DFT results

## TiMnIr$_{2}$ in P4/mmm, tetragonal
r2SCAN results
plasma frequency ω$_{p}$: 4.00 eV
Fermi-surface rms average of v$_{F}$: 5.39 ×10⁵ m/s
figure of merit ρ$_{0λ}$: 17.5 ×10⁻¹⁶ Ω m²
ħω_p,min: 3.45 eV
largest principal plasma frequency: 4.92 eV
ρ × λ (best axis): 11.8 ×10⁻¹⁶ Ω m²